DFT results

Calculations on LiZnP (P63mc) with r2SCAN meta-GGA yield a r2SCAN Boltzmann-transport lattice thermal conductivity κl along the best-conducting direction at 300 K of 5.50 W/m-K, a phonon mean-free-path at a normalised accumulated thermal conductivity of 0.5 at 300 K (Peierls–Boltzmann equation, r²SCAN) of 42.9 nm and an isotropic average of the lattice thermal conductivity tensor at 300 K without isotopic disorder (phonon Boltzmann equation, r2SCAN meta-GGA) of 5.57 W/m-K.